Compound; Space group; Functional; Intensity reflection coefficient at 450 nm [%]; Intensity reflection coefficient at 550 nm [%]; Intensity reflection coefficient at 633 nm [%]; Intensity reflection coefficient at 650 nm [%]
Al4 Cu3 La2 Pt1; P-4m2, tetragonal; r2SCAN; 52; 52; 55; 57